{"compound": "Ir(111)-(2×2) with 0.25 ML of O in fcc sites", "system": "surface Ir atom (bonded to 9 Ir, and to 2 Si of the adsorbate; 1.3 Å below the adsorbate-free surface's top heavy atom) beside reacted Si2H6 (split into HOSi (with O from the slab, on Ir), 4 × H (on Ir) and SiH (on Ir and O)), 0.98 nm⁻² coverage", "method": "r2SCAN+rVV10", "remark": "other products may be lower", "minimum Ir–Ir bond length [Å]": 2.62, "longest Ir–Ir bond length [Å]": 2.85, "distance from Ir to the nearest Si atom of the adsorbate [Å]": 2.72, "maximum bond length r_max(Ir–Si_ads) [Å]": 2.74}